PbEuF7 in P21
functional: DFT (r2SCAN)
nearest neighbours (Pb–F): 2.06 Å
nearest neighbours (Eu–F): 2.22 Å

Ca2Ru3Ir2B4 in Fmmm
functional: DFT (r2SCAN)
states at the Fermi level: 0.55 per eV per atom

green phase Gd211
functional: DFT (r2SCAN)
bulk modulus: 127 GPa

HfZr2NiRh2Al3 in Amm2
functional: DFT (r2SCAN)
remark: metallic, and in good metals electrons carry most of the heat
bulk over shear modulus: 2.56
longitudinal sound speed: 5.54 km/s
transverse sound speed: 2.81 km/s
mean sound speed: 3.15 km/s
Debye temperature: 368 K
minimum lattice thermal conductivity: 0.95 W/(m K)